r²SCAN+rVV10 run on 3-atom Ru cluster on β-Si3N4(10-10) with 4.5 NH2 and 4.5 NH per nm², unreacted with the surface (remark: this method missed its lab check; may include a change of the surface itself; rests on an intact structure that is metastable against reacting with the surface) finished: energy of the heaped or upright form less the flat-lying form = 0.05 eV